First-principles data

Calculations on oxygen vacancy in low-density amorphous InGaZnO₄ (5.53 g/cm³) (model 2 (168 atoms/cell)) with DD-PBE0 (remark: a learned potential made the glass; not checked against measurements) yield a minimax barrier for long-range diffusion starting at the lowest-energy site, charge state +2 of 1.70 eV.